r²SCAN gives trigonal Sc3MgO (P3m1, No. 156) a mass that the first step takes up as Mg of 83.2 %. r²SCAN predicts that cubic Sc3CuO (Pm-3m, No. 221) has a mass that the first step takes up as Mg of 151.1 %.